DFT results

| Crystal | Symmetry | Functional | Result |
|---|---|---|---|
| La2CuN2 | No. 139 | DFT-r2SCAN | resistivity times mean free path along worst axis 24.5 ×10⁻¹⁶ Ω m² |
| C13H18BrNO | No. 4 | r2SCAN+rVV10 shifted to the HSE06 gap | onset of direct absorption at 1 per μm 5.10 eV; computed onset above band gap 0.04 eV; onset of direct absorption at 10 per μm 5.19 eV; direct absorption at 589 nm 0.00 per μm; efficiency of an ideal solar cell 0.5 μm thick by direct absorption 0.0 % |
| La4AuIn12 | No. 229 | DFT-r2SCAN | unscreened plasma energy of free electrons 3.54 eV; lowest plasmon 11.61 eV; plasmonic quality −ε1/ε2 at 633 nm 0.74; sunlight absorbed by an opaque piece 31 %; daylight through a 10 nm film 23 %; mean interband ε2 from 800 to 2500 nm 58 |
| FeRhPt6 | P4/mmm | DFT-r2SCAN | computed band gap with spin-orbit coupling 0.00 eV |